First-principles data

- loss of OH from gas-phase NiCl(OH)⁺ to form NiCl⁺: ωB97M-V//ωB97X-D3(BJ) (remark: not checked against measurements) dissociation energy D_0 1.94 eV
- a-InGaZnO4 at a low density of 5.53 g/cm³, Zn atom (neighbours O at 1.89, 1.89 and 1.91 Å; nearest metal Ga at 2.99 Å; 2.59 Å from the defect) at an O vacancy (charge +2; the missing O was bonded to 2 In and 1 Zn; nearest metals In at 2.2 Å, In at 2.4 Å, Zn at 2.6 Å, Zn at 3.7 Å and Zn at 3.7 Å): HSE06 ΔSCF on r2SCAN geometries (remark: not checked against measurements; a learned potential made the glass; without the cell's charged background, about 0.2 eV higher per unit of positive charge) Zn 2p chemical shift in binding energy, referenced to the average of all Zn sites in the defect-free film 0.85 eV
- dissociation of adsorbed CH3NC(CH3)(O)NCH3 into adsorbed N,N'-dimethylacetamidinate and O on Cu(111), Me-amd: N,N'-dimethylacetamidinate: harmonic transition-state theory on r2SCAN+rVV10//rev-vdW-DF2 (remark: the same calculation in rev-vdW-DF2 missed its lab check on barriers) log10(k_f/s⁻¹) at 200 °C 11.9, log10(k_f/s⁻¹) at 300 °C 12.1, log10(k_f/s⁻¹) at 400 °C 12.3, log10 of the reverse rate constant in s⁻¹ at 300 °C, per site at unit coverages -0.6
- silanol-terminated SiO2 (α-cristobalite, (101) face) with 4.9 single ≡Si–OH sites per nm², adsorbed product of the step O-Hf(NEtMe)3* + N2H4 → O-Hf(NEtMe)2(NHNH2)* + HNEtMe (earlier: Hf(NEtMe)4 binds at O-H and loses NEtMe as HNEtMe), adsorption density 0.61 nm⁻²: r2SCAN on r2SCAN+rVV10 geometries (remark: the product may have lower forms) ΔE_vac relative to the adsorbate-free surface -0.67 eV
- Ti on Zr's site in a stack of orthorhombic Hf0.5Zr0.5O2 between TiN(111) electrodes, 2.8 Å from the electrode's outer plane at interface 1, at a site bonded to 6 O, 6.3×10¹³ per cm²: LAK (remark: one site in one model; includes another atom's leaving its site; far spins add noise; not checked against measurements) formation energy at the electrode's Fermi level (against hcp Ti and hcp Zr) 0.35 eV
- AlMe3 adsorbed on GaN(0001), with three Cl for every four top Ga atoms, coverage 0.95 per nm², reacted: split into AlC2H6Cl (with Cl from the surface, unbound) and CH3 (on Ga), 1 Al-C bond opened: rev-vdW-DF2//r2SCAN+rVV10 (remark: not checked against measurements; the slab has an unscreened polarization field; counts from the monomer, though the vapour can be largely dimers; other products may be lower) ΔE_ads, reactive, from the gas phase (exothermic < 0) -1.06 eV
- clean (100)-oriented TiN surface, reaction Ru(C6H6)(chd) → Ru(chd)* + C6H6* (Ru(C6H6)(chd) = (benzene)(1,3-cyclohexadiene)ruthenium) at a full inhibitor layer of butanethiol (bound by BuSH → C4H9S* + ½ H2; 5.6 per nm²), less one molecule per cell,, lateral cell area: 1.78 nm²: optB88-vdW//r2SCAN+rVV10 (remark: not checked against measurements; from a constrained structure, not a true saddle; its electronic state is in doubt; the inhibitors move aside, over an unknown barrier; the reference layer relaxed to a lower form) transition-state energy relative to the separated reactants 3.62 eV, activation barrier from the adsorbed state 4.43 eV, ΔE_TS, inhibited minus uninhibited surface, each at its best site 4.60 eV
- polar orthorhombic (Pca21) Hf0.5Zr0.5O2 with Ba on 9.38% of the cation sites and compensating vacancies on 4.69% of the O sites, stress-free, one quasi-random Zr15Hf14Ba3O61 cell: r2SCAN+rVV10 (remark: a more distorted form of the stress-free polar phase is lower) cell volume divided by the number of cation sites 34.76 Å³, mean polar off-site displacement of the anion sublattice from fluorite 0.264 Å
- otherwise hydrogen-covered silicon (110) surface, reaction AsH2C(CH3)3(g) → AsHC(CH3)3* + H* (dissociative adsorption) at two bonded surface atoms (bare Si and bare Si), 1.25 nm² slab cell: HSE06-D3(BJ)//r2SCAN+rVV10 (remark: r2SCAN+rVV10 missed its lab check on barriers) activation energy from the adsorbed state 0.64 eV, transition-state energy relative to the separated reactants -0.85 eV, energy barrier of the reverse step 1.58 eV
- transition state in the aqueous cleavage of the Ge-H bond of GeH(SiH3)2-H (a cluster model of SiGe) by HF, 3 further explicit waters, etchant at 1 mol/L, direct path with no adduct; at this point: Ge-F forms, Ge-H breaks and 4 H transfers: B3LYP-D4/C-PCM Ge-H bond distance (bond to the leaving group) 1.802 Å, abs(ν_imag) 1165 1/cm, r(Ge–F, forming) 2.096 Å, attack angle relative to the bond to the leaving group 175 degrees
- pair of neutral H and Zr atoms in vacuum, lowest-lying state found, measured from the free-atom dissociation limit: scalar-relativistic MP2 (remark: not checked against measurements) interatomic potential energy U(r) at r = 1.2 Å 1.967 eV, interatomic potential energy U(r) at r = 1.3 Å 0.295 eV, interatomic potential energy U(r) at r = 1.4 Å -0.894 eV, interatomic potential energy U(r) at r = 1.5 Å -1.599 eV
- zinc telluride (space group F-43m), APB on (110), n = 10×10²⁰ cm⁻³: HSE06 on r2SCAN geometries (remark: not checked against measurements; the cell has little or no gap) planar fault energy 727 mJ/m²
- aqueous conversion of [La(HO2)3(H2O)3] (roughly tricapped trigonal prismatic, singlet, ligand bound by 3 O and 3 OH, protonated at coordinated O ×3) to [La(HO2)3(H2O)2] (square antiprismatic, singlet, ligand bound by 3 O and 3 OH, protonated at coordinated O ×3), balanced by liquid water; ligand, in any protonation state: peroxide: PBE0-D3(BJ)/SMD//B3LYP-D4 with no outer waters (remark: not checked against measurements) standard ΔG at 25 °C -1.7 kJ/mol
- N_O in amorphous In-Ga-Zn-O (In:Ga:Zn = 2:2:1), O site whose first coordination shell was In, Zn, In and In at 2.12, 2.13, 2.19 and 2.25 Å, respectively: r2SCAN (remark: a learned potential made the glass; not checked against measurements, and a related check on crystals missed; a single hole may be bound too weakly; one site in one model) effective U parameter (correlation energy) -0.37 eV
- surface reaction NH2_ads + O_ads → NH_ads + OH_ads on Al-terminated Al3Ti(110): optB88-vdW//rev-vdW-DF2 (remark: not checked against measurements) reaction energy relative to isolated adsorbed species, without coadsorbate interactions 0.58 eV
- P42/nmc tetragonal ZrO2, Mn on 9.38% of cation sites, compensating O vacancies on 4.69% of O sites, unstressed, disorder represented by a single Zr29Mn3O61 quasirandom cell: r2SCAN+rVV10 (remark: not checked against measurements; an electronic state is unsure) direction-averaged optical permittivity 5.06
- oxygen ingress at the Al/Rh-terminated (110) face of RhAl, most weakly bound atom of a 5.3 atoms/nm² O adlayer (4 per cell), the rest remaining adsorbed, from its most stable subsurface site within 2.15 Å of the surface to its most stable site at a depth of 2.15–4.3 Å: rev-vdW-DF2 (remark: not checked against measurements) overall electronic energy barrier (w/o ZPVE) 1.56 eV, barrier zero-point correction ΔZPE -0.01 eV, preexponential factor A at 300 °C 5e+12 s⁻¹
- H interstitial in amorphous In-Zn-O (In:Zn = 1:3), site average: HISS (remark: a learned potential made the glass; not checked against measurements) smallest single-jump barrier for the proton to move to another O, charge +1 0.64 eV
- monoclinic hafnium(IV) oxide (space group P21/c), C(O)-F(i) associate, charge 0, spin 1/2, on the O site with 3 Hf at a mean 2.08 Å, about C1 symmetry, nucleus: O with 4 Hf at 2.11 to 2.26 Å, 2.95 Å from the atom with the most spin: HSE06 (remark: a lower, rearranged state exists) PAW-sphere p spin population of the atom 0.011 electrons
- Co at the (10-12)[1-210] symmetric tilt boundary in hexagonal close-packed Ru, sitting substitutionally on Ru positions, solute excess counted as 1.46 solute atoms per nm²: r2SCAN d_min(Co-Ru) 2.49 Å, Bader charge of the Co solute 0.17 e, increase in normal expansion over the pure, solute-free grain boundary -0.05 Å
- MoO2Br2 on Si-precovered Mo(110) (10.7 Si/nm²), simulation cell of 1.12 nm² in the surface plane: rev-vdW-DF2 (remark: an adsorbed state may be short-lived) adsorbate net charge from Bader charge analysis -2.42 e, work-function difference between the surface with and without the adsorbate 0.23 eV, upper end of the adsorbate's harmonic vibrational spectrum 698 1/cm
- the reaction CHNH* → CH* + NH* on Si-terminated tetragonal WSi2(112): harmonic transition-state theory on RPBE//rev-vdW-DF2 (remark: the surface itself rearranges) log10(k_f/s⁻¹) at 200 °C 3.0, log10(k_f/s⁻¹) at 300 °C 4.7, log10(k_f/s⁻¹) at 400 °C 5.9, log10 of the reverse rate constant in s⁻¹ at 300 °C, per site at unit coverages -3.7
- gaseous Co(CO)2(NO)(N2), name: dicarbonyl(dinitrogen)(nitrosyl)cobalt: ωB97M-V//ωB97X-D3(BJ) (remark: spin-contaminated) proportion of Co 3d character in the extra electron's orbital at the fragmented anion geometry 88 %, proportion of Co 4s character in the extra electron's orbital at the fragmented anion geometry 11 %, square root of the mean-square radius of the fragmented anion's excess-electron orbital 1.0 Å
- anatase (titanium(IV) oxide), Cu(Ti) center, charge 0, spin 3/2, about C2v symmetry, nucleus: Ti with 6 O at 1.81 to 2.10 Å, 3.15 Å from the atom with the most spin, mean of 2 alike: PBEsol on HSE06 geometries (remark: hardly checked against measurements for such a metal; a lower, rearranged state exists) ⁴⁷Ti Fermi contact term a_iso 1.32 MHz, axial component of the ⁴⁷Ti hyperfine tensor, (A∥ − a_iso)/2 -0.12 MHz